Computed values

| crystal | symmetry | case | theory | remark | result |
|---|---|---|---|---|---|
| Y2SbTe(110) surface | P4/mmm | 12.2 Å slab | hybrid DFT (HSE06) | doubtful | work function 3.13 eV |
| Mn3N2 | P4/mmm | Rh substituting for Mn (14-fold site), 1 in 24 | DFT-PBEsol | - | density of states within about 0.4 eV of the Fermi level 0.641 states/eV per atom; spin polarisation near the Fermi level 4.75 %; net spin moment of the cell 2.436 μB; largest spin moment on one atom 2.548 μB |
| YGaCl4 | C2/m | - | DD-r2SCANH | - | calculated band gap 4.88 eV |
| Pd3Au2AgSn6 | C2/m | - | PET-OMat-S (machine-learned potential) | - | lowest optical phonon at the zone centre (negative if imaginary) 36.75 cm⁻¹ |
| LaFeCN(100) surface | P4/nmm | 5.4 Å slab | DFT (r2SCAN) | - | calculated band gap 0.00 eV |
| orthorhombic MgGeN2 | Pna21 | B substituting for Ge, 1 in 8 | r2SCAN+D3(BJ) | - | net spin moment of the cell 1 μB; largest spin moment on one atom 0.326 μB |
| TiRu2IrCo4 | C2/m | Fe substituting for Co (site 1 of 3), 1 in 16 | hybrid DFT (HSE06) | doubtful: it includes the strain energy of another functional's geometry | substitution energy -14.05 eV |
| Ti2Ge(101) surface | I4/mcm | 15.6 Å slab | MACE-MPA-0 (machine-learned potential) | - | surface energy 1.67 J/m² |
| Ca2LaAg2Ge2(11-20) surface | R-3m | 9.1 Å slab | DFT (r2SCAN) | - | density of states within about 0.2 eV of the Fermi level 0.399 states/eV per atom |
| La2Rh3Ge | R-3m | arsenic-for-germanium substitution, 1 out of 4 | DFT-PBEsol | - | substitution energy -0.11 eV |
| Mg3RhCu2(10-10) surface | P-3m1 | 11.4 Å slab | BEEF-vdW | - | calculated band gap 0.00 eV |
| Zr3C | R-3m | - | r2SCAN+D3(BJ)-ATM | - | density of states within about 0.2 eV of the Fermi level 0.963 states/eV per atom; mean Fermi velocity 2.821 10⁵ m/s |